According to r²SCAN, MgIr3(SO4)6 (R3) has a total spin magnetic moment with spin-orbit coupling of 0.26 μB per formula unit.